{"compound": "SiO2(101) surface (α-cristobalite) bearing 4.9 OH/nm² as single silanols", "system": "reaction O-SiH3* + NH3 → O-SiH2(NH2)* + H2 (co-reactant's ligand exchange; following O-H* + SiH3(NiPr2) → O-SiH3* + HNiPr2; the grafted Si is bonded to one O of the surface), surface supercell of 1.63 nm²", "method": "r2SCAN+rVV10", "lower bound on the transition state's imaginary frequency [cm-1]": 755}
{"compound": "Si(110), with one H on each top Si atom", "system": "etch step (*Si)(*SiH)2SiH + HF(g) + H2O(g) → (*Si)(*SiH)2SiF + H2(g) + H2O(g) (HF replacing H, with H2O as the proton's relay), 1.25 nm² cell", "method": "r2SCAN+rVV10", "lower bound on the transition state's imaginary frequency [cm-1]": 509}
{"compound": "β-Si3N4(0001) with 6.0 NH2 and 6.0 NH per nm²", "system": "etch step (*N)2(*NH)ZrF + HF(g) → (*N)2ZrF2···*NH2 (HF adding across the Zr-N back bond (to *NH); Zr in place of the reacting Si atom; the site also has a dative bond to *NH), 1.50 nm² cell", "method": "r2SCAN+rVV10", "remark": "so low a frequency is only rough", "lower bound on the transition state's imaginary frequency [cm-1]": 89}